DFT results

formula & method & remark & n-type barrier height [eV] & p-type barrier height [eV] \\
\hline
YZn(100) [Pm-3m]/Ge(100) [Fd-3m] stack & r2SCAN+rVV10 with HSE06 band edges & this method failed a lab check: a barrier's change between two metals on one substrate & 0.71 & -0.04 \\